Calculated properties

* Hg2SnCdTeS3 (space group I4/mmm): GGA-PBE (remark: doubtful: the cell and its end members may not have kept one structure) E_mix (ref. CdSnHg2Te4 and CdSnHg2S4, both P4/mmm) 21.51 meV per atom